When MgZnGa4O8 in Amm2 is calculated with MACE-MPA-0+D3(BJ) (machine-learned potential), the lowest optical phonon at the zone centre (negative if imaginary) is 26.70 cm⁻¹. When MgZr<sub>3</sub>Ir<sub>2</sub>NiIn<sub>2</sub> in Amm2 is calculated with SevenNet-0 (machine-learned potential) (remark: doubtful: it relaxed to a cell whose proportions differ from the given one's by over 8%), the volume is 18.9 Å³ per atom. When NiMn<sub>2</sub>TiO<sub>6</sub> in R3 is calculated with DFT (r2SCAN), the shear modulus (Hill average) is 82.86 GPa, the Young's modulus (Hill average) is 218.4 GPa, the elastic constant C11 is 334.9 GPa, the elastic constant C12 is 158.2 GPa, the elastic constant C13 is 133.3 GPa and the elastic constant C33 is 287.9 GPa. When SrCuV<sub>2</sub>F<sub>11</sub> in I4/m is calculated with PBE+U, the lattice constant a is 7.975 Å and the lattice constant c is 10.97 Å. We ran DFT (r2SCAN) on Ni<sub>9</sub>Al<sub>2</sub>Si in P4/mmm (under 1.5 GPa pressure) and found that its density of states within about 0.4 eV of the Fermi level is 0.887 states/eV per atom. When Au<sub>2</sub>InBi in P4/mmm is calculated with PET-MAD-S 1.6 (machine-learned potential), the elastic constant C44 is 2.22 GPa and the Poisson's ratio (Hill average) is 0.427. We ran RPA@PBEsol on Rh2CoGe in I4/mmm (remark: doubtful: it includes the strain energy of another functional's geometry) and found that its formation energy is -0.28 eV per atom. We ran DFT (r2SCAN) on TaRu<sub>2</sub> in P6<sub>4</sub>22 (under 2 GPa pressure) and found that its volume is 15.2 Å³ per atom.